Within PET-MAD-S 1.6 (machine-learned potential), Na6ZnGa2 (R-3m) is found to have a lowest zone-center optical phonon frequency (negative if imaginary) of 45.89 cm⁻¹.

Within r²SCAN, alpha-titanium (-2.4% biaxial strain in (0001), no Poisson relaxation) is found to have a lowest zone-center optical phonon frequency (negative if imaginary) of 142.9 cm⁻¹.

Within vdW-DF2, perovskite barium stannate (uniaxially strained by -1% along [111]) is found to have a lowest zone-center optical phonon frequency (negative if imaginary) of 103.2 cm⁻¹.

Within PET-OMat-S (machine-learned potential), Ca3AsSb (Pm-3m) (+2.4% uniaxial strain along [110], other dimensions held) is found to have a lowest zone-center optical phonon frequency (negative if imaginary) of -62.89 cm⁻¹.